Calculated properties

compound	symmetry	functional	magnetic moment per atom [μB/atom]
monoclinic Ti3TaSi4	Pm, no. 6	DFT (r2SCAN)	0.00